DFT results

formula, system, theory, remark, result
"amorphous mixed oxide of indium, gallium and zinc in the atomic proportions 1:1:2", "H atom (of a hydroxyl; nearest O at 0.986 and 2.01 Å; its O has Zn at 1.97 Å (which has 4 O), Zn at 2.05 Å (4 O), In at 2.31 Å (5 O)) at interstitial H (charge -1; as a hydroxyl; nearest metals Zn at 2.4 Å, Zn at 2.4 Å, Zn at 2.5 Å, Ga at 2.8 Å and In at 3.0 Å)", HSE06 on r2SCAN geometries, "such values missed their lab check, which had only other elements; a learned potential made the glass; it may ionize in a larger cell; metals trap two of the electrons, and in HSE06 such forms are almost never as stable as charge +1", quadrupole coupling C_Q of ²H 0.240 MHz; field-gradient asymmetry η 0.03
NH2NH adsorbed on Mo(110) precovered with 10.7 O per nm², 1.12 nm² cell, rev-vdW-DF2, the layer has a lower arrangement that the search missed, shortest bond from adsorbate N to surface Mo 2.11 Å; N-H bond length within the adsorbate 1.03 Å; N-N bond length within the adsorbate 1.44 Å
"In2O3(111) (bixbyite, hydroxylated, 3.4 bridging OH/nm²)", "band of the O-H stretch of OH bonded to Hf and In (one mode per cell) at the reacting site after the step O-H* + HfCl4 → O-HfCl3* + HCl, 1.8 nm² cell", rev-vdW-DF2, the product may have lower forms, mean length of the stretching bonds 0.976 Å
Rh_3 cluster on the clean α-MoO3(010) surface, lowest flat-lying form, r2SCAN+rVV10, -, shortest Rh-Rh distance within the cluster 2.53 Å; shortest distance to a surface O atom 1.94 Å; net Bader charge on the cluster 1.41 e; net Hirshfeld spin moment on the cluster 0.9 μB; adhesion energy against the free cluster frozen in this shape (positive if bound) 6.82 eV
P42/nmc HfO2 containing 3.12% uncompensated V_O per O site, "clamped to the polar phase's (001) plane at -2% biaxial strain, in its own lowest orientation, Hf32O62 cell", r2SCAN, "the same calculation in r2SCAN+rVV10 missed its lab check; the tetragonal cell is distorted, and is tetragonal only on average; functionals disagree widely", "mean static permittivity (at fixed strain) 32.1; static permittivity normal to the film (at fixed strain, with its fourfold axis along the film's normal) 18.3; lowest principal static permittivity (at fixed strain) 18.2; middle principal static permittivity (at fixed strain) 35.2; highest principal static permittivity (at fixed strain) 42.7"
SiHI adsorbed on Si-terminated CoSi2(111), -, RPBE//rev-vdW-DF2, the same calculation in rev-vdW-DF2 missed its lab check, "formation energy (against SiH4(g), HI(g) and H2(g)) -1.16 eV"
fluorinated anatase TiO2(101) with an F coverage of 10.3 nm⁻², "reaction Ti(CH3)2* + F* + Al(CH3)3(g) → Ti(CH3)3* + AlF(CH3)2(g) at a top Ti atom (originally bonded to 4 O and 2 F), 1.16 nm² cell", rev-vdW-DF2//r2SCAN+rVV10, not checked against measurements; a state may be metastable, reaction energy of the ligand's uptake 1.56 eV
gas-phase ligand exchange Ta((CH3)3CN)(N(CH3)2)3 + Si2H6 → TaH((CH3)3CN)(N(CH3)2)2 + CH3N(CH3)SiH2SiH3, -, ωB97M-V//ωB97X-D3(BJ), -, Eckart tunneling factor at the highest transition state (100 °C) 1; Eckart tunneling factor at the highest transition state (200 °C) 1; Eckart tunneling factor at the highest transition state (300 °C) 1; Eckart tunneling factor at the highest transition state (400 °C) 1
the gas-phase dissociative electron attachment e⁻ + V(SiH3)Cl3 → V(SiH3)Cl2⁻ + Cl, -, B2GP-PLYP-D3(BJ)//ωB97X-D3(BJ), not checked against measurements; spin-contaminated, thermochemical threshold energy at 0 K 0.66 eV
cluster of 4 Rh atoms on the clean (100) surface of distorted cubic TaN, lowest flat-lying form, PBEsol, "a soft, vacancy-free slab, unlike the real crystal", shortest Rh-Rh distance within the cluster 2.56 Å; shortest distance to a surface N atom 2.07 Å; net Bader charge on the cluster -1.42 e; net Hirshfeld spin moment on the cluster 0.0 μB; adhesion energy against the free cluster frozen in this shape (positive if bound) 12.22 eV
gas-phase dissociative ionization e⁻ + AlCl2(OEt) → AlCl(OEt)⁺ + Cl + 2 e⁻, -, ωB97M-V//ωB97X-D3(BJ), not checked against measurements, thermochemical threshold energy at 0 K 12.18 eV
amorphous Si3N4 with 4.3 × 10¹⁴ F/cm² and 4.3 × 10¹⁴ NH/cm², "reaction N-H* + Hf(NMe2)4 → N-Hf(NMe2)3* + HNMe2 (Hf(NMe2)4 = tetrakis(dimethylamido)hafnium), 1.16 nm² cell, gas at 10 Pa", transition-state theory on r2SCAN+rVV10, not checked against measurements; its edge-sharing tetrahedra may be unusually reactive; one patch of a glass that a learned potential made; the slab has a lower form; with estimated vibrations, Arrhenius activation energy of desorption of the gaseous product (250 °C) 0.87 eV; log10 of the prefactor of desorption of the gaseous product in s⁻¹ (250 °C) 17.5; log10 of the rate constant of desorption of the gaseous product in s⁻¹ (250 °C) 9.1